{"compound": "Pt4Pd6LiAu", "space_group": "I4/mmm", "method": "r²SCAN", "remark": "without LO-TO splitting", "highest zone-center phonon [cm-1]": 324}
{"compound": "RbBaBi", "space_group": "P63/mmc", "method": "r²SCAN", "formation energy [eV/atom]": -0.91}
{"compound": "TiPtAu", "space_group": "P4/nmm", "method": "HSE", "density of states within about 0.2 eV of the Fermi level [states/eV per atom]": 0.282}
{"compound": "TiGeO4", "space_group": "I-4m2", "method": "GGA-PBEsol", "formation energy [eV/atom]": -2.39}